First-principles data

At the r²SCAN+SOC level, YCo3Ni2 in P6/mmm shows an yttrium orbital moment m_orb for S ∥ c of -0.014 μB and an Y orbital magnetic moment (spin quantization axis along a) of -0.018 μB.
According to r²SCAN+SOC, Sc4FeRu3 in I4/mmm has an iron orbital moment m_orb for the [0 1 −0.57] spin direction of 0.066 μB.